Simulation summary

[DD-RSH-CAM] NiGaAlO4 (Imma), neutral O vacancy (next to 1 Al, 1 Ga and 2 Ni), 28-atom cell (remark: not the ground state): calculated widest gap near the Fermi level = 3.418 eV, calculated gap between filled and empty levels = 3.418 eV, net spin moment of the cell = 8 μB, largest spin moment on one atom = 1.831 μB
[HSE06] Ga12Al4AsN13P2 (Pm), close pair (remark: doubtful: it includes the strain energy of another functional's geometry): interaction energy of the pair (negative for attraction) = -0.386 eV
[PET-MAD-S 1.6 (machine-learned potential)] FrAt (Pm-3m), (110) surface, 16.5 Å film: surface energy = 0.16 J/m²
[PET-OMat-S (machine-learned potential)] CaHg2 intermetallic (No. 191), (11-20) facet, slab thickness = 4.9 Å: surface energy = 0.50 J/m²
[PBEsol] Li3Ag2Cu (Amm2) (remark: doubtful: the cell and its end members may not have kept one structure): energy of mixing from Ag5Cu and Li5Cu in the Amm2 structure = -136.7 meV/atom
[r²SCAN] calcium iron nitride Ca3FeN3 (No. 176), neutral V_Fe center, 28-atom simulation cell: largest spin moment on one atom = 1.818 μB
[PBEsol] chalcopyrite MgSiP2 (I-42d), Ag substituting for Mg, 1 in 10: substitution energy = 1.87 eV
[PBEsol] iridium bismuth phosphide IrBiP (No. 14), (001) facet, slab thickness = 8.8 Å: calculated band gap = 0.00 eV
[MS-PBEl] Zn3Cu2PdScHf2 (No. 38): density of states within about 0.4 eV of the Fermi level = 0.698 states/eV per atom
[r²SCAN] AlGa5N5As (No. 143): lattice constant a = 5.725 Å, lattice constant c = 5.362 Å
[HSE06] Zr3Se4Te2, S_Te center in a sheet, S doping level: 25%: calculated widest gap near the Fermi level = 0.665 eV, calculated gap between filled and empty levels = 0.665 eV
[vdW-DF3-opt2] La4PdPtN4 (Cmmm): shear modulus (Hill average) = 57.11 GPa, Young's modulus (Hill average) = 148.3 GPa, highest zone-centre vibration of the computed cell = 541.6 cm⁻¹, energy of mixing from La2PtN2 and La2PdN2 in the I4/mmm structure = -0.898 meV/atom, Poisson's ratio (Hill average) = 0.298, longitudinal speed of sound in a polycrystal = 4.815 km/s
[LDA] Si4CGe3 (P-4m2), neutral C vacancy, 64-atom cell, from the pure elements (remark: doubtful: it includes the strain energy of another functional's geometry): formation energy = -0.19 eV
[r²SCAN] Sr2Ir3PtGa4 intermetallic (No. 115): density of states within about 0.4 eV of the Fermi level = 0.353 states/eV per atom
[N12] magnesium ruthenium oxide MgRuO3 (No. 182): volume = 10.7 Å³ per atom
[LDA] barium calcium aluminum phosphide Ba2CaAl2P4 (No. 12) (remark: doubtful: it includes the strain energy of another functional's geometry): formation energy = -1.07 eV per atom